Computed values

Cu3(AsO4)2 (copper(II) orthoarsenate) (P-1) by r2SCAN+U => formation energy -1.2 eV per atom [measured: Cu3(AsO4)2 (P21/c): formation enthalpy = -1522.6 kJ/mol (298 K)]
Zr2BN (Cmcm) by DFT (r2SCAN) => formation energy -1.4 eV per atom
Mn5As4 (Cmc21) by DFT (r2SCAN) => formation energy -0.4 eV per atom
ZrSnTe (P4/nmm) by DFT (r2SCAN) => formation energy -0.8 eV per atom
Sb4P3S (Pm) by r2SCAN+rVV10 => formation energy 0.1 eV per atom
ScNbSi (P4/nmm) by DFT (r2SCAN) => formation energy -0.7 eV per atom
Sc3BO6 (Cmc21) by r2SCAN+rVV10 => formation energy -3.6 eV per atom
orthorhombic tricopper germanide by OFR2 => formation energy 0.0 eV per atom